According to DFT-HSE06, niobium at the zinc position in ordered Mg<sub>0.5</sub>Zn<sub>0.5</sub>Se (P-4m2) (an ordered alloy) has a nearest-neighbor Nb-Se distance (charge state +3) of 2.41 Å, an off-center displacement of Nb (charge state +3) of 0.01 Å, a nearest-neighbor Nb-Se distance (charge state +2) of 2.46 Å, an off-center displacement of Nb (charge state +2) of 0.01 Å, a nearest-neighbor Nb-Se distance (charge state +1) of 2.54 Å and an off-center displacement of Nb (charge state +1) of 0.01 Å.